Task: estimate the RPBE result for interstitial O at the Σ5 (310)[001] symmetric tilt grain boundary in rock-salt TiN (solute coverage of one atom per 0.57 nm²) (remark: not checked against measurements).
Answer: segregation energy at the most stable site, relative to an interstitial site in bulk TiN (negative = favourable) -4.42 eV